r²SCAN predicts that rhombohedral LiU(BO3)2 [R-3, rhombohedral] (remark: the magnetic order is undecided) has a largest atomic moment of 0.92 μB, a magnetisation of 0.11 T and a lead of parallel spins over the best other order of 0.0 meV per magnetic atom.